DFT results

PuCl4 (Cmmm, #65) by r²SCAN+rVV10 -> mean atomic volume 28.5 Å³ per atom
CmSbBr6 (C2, #5) by r²SCAN+rVV10 -> mean atomic volume 34.9 Å³ per atom